Simulation summary

α-cristobalite SiO2(101) with a surface Si–CH3 density of 4.9 nm⁻², F atom (in F5W; bonded to W; one of 5 alike) of reacted WF6 (split into CH3F5W (with CH3 from the slab, with no bond to the surface) and F (on Si)), surface coverage 0.61 nm⁻²
functional: HSE06 ΔSCF on r2SCAN+rVV10 geometries
remark: its lab check passed, but had no case like this; other products may be lower
F 1s XPS peak position on a binding-energy scale zeroed at the adsorbate-free surface's vacuum level and calibrated with one measured line: 691.30 eV

a-InGaZnO4 at a low density of 5.24 g/cm³, O atom (of a hydroxyl; neighbours Zn at 1.96 Å (which has 3 O), Zn at 2.16 Å (5 O), In at 2.22 Å (3 O); H at 0.984 Å; 0.98 Å from the defect) at interstitial H (charge -1; as a hydroxyl; nearest metals Zn at 2.3 Å, Zn at 2.6 Å, In at 2.9 Å, In at 3.0 Å and In at 3.3 Å)
functional: LAK on r2SCAN geometries
remark: such values missed their lab check; a learned potential made the glass; metals trap two of the electrons, and in HSE06 such forms are almost never as stable as charge +1
¹⁷O quadrupole coupling constant (C_Q): -5.10 MHz
quadrupolar asymmetry parameter η_Q: 0.30

pristine W(110), Mo(C6H6)2 adsorbed on a full inhibitor layer of aniline (bound by aniline → C6H6N* + ½ H2; 2.0 per nm²), less one molecule per cell,, slab cell with a surface area of 1.48 nm²
functional: r2SCAN+rVV10
remark: not checked against measurements; a structure isn't fully relaxed
molecular E_ads, negative for exothermic adsorption: -4.06 eV

dissociative ionization of gaseous IrH by electron impact to give Ir + H⁺ + 2 e⁻
functional: CCSD(T)//ωB97X-D3(BJ)
remark: not checked against measurements; includes a large, rough spin-orbit shift
0 K thermochemical threshold energy: 16.66 eV

bare TiN(100), reaction APTES → C9H22NO3Si* + H* (by N-H scission, with the H going to the surface's N; APTES = (3-aminopropyl)triethoxysilane), 1.16 nm² cell, gas at 10 Pa
functional: transition-state theory on rev-vdW-DF2//r2SCAN+rVV10
remark: this method missed its lab check on sticking probabilities; crowded by its periodic images; with estimated vibrations
log10 of the first-order rate constant for reaction of the adsorbed species, in s⁻¹, at 250 °C: 1.6

indium monophosphide (InP), Cd at the In position
functional: r2SCAN+rVV10 with HSE06 band edges
remark: this method missed its lab check
max. stable charge state q: 0.00 e
lower end of the stable charge-state range: -1 e

gas-phase dissociative electron attachment e⁻ + SiCl2(OtBu) → SiCl2⁻ + OtBu
functional: PBE0-D3(BJ)//ωB97X-D3(BJ)
remark: not checked against measurements
0 K thermochemical threshold energy: 1.83 eV

thermal ALD of NiSi2 on a silicon-terminated NiSi2(111) substrate with bis(cyclopentadienyl)nickel as the precursor followed by SiH3Cl as the co-reactant, doses: 10 Pa for 2 s then 100 Pa for 10 s, with 5 s purges
functional: a mean-field microkinetic model on optB88-vdW//rev-vdW-DF2 (worse than guessing on published processes)
remark: this model missed its lab check; growth from the precursor alone may be false; the model has no sink for the precursor's carbon, so any that stays limits growth; no sign that the precursor is stable; some by-products' volatility is assumed; saturation is unsure, as dense layers rebuild the surface; a dose's limit may be the assumed depth at some temperatures
maximum deposition temperature within the ALD window, scanned from 50 to 400 °C: 400 °C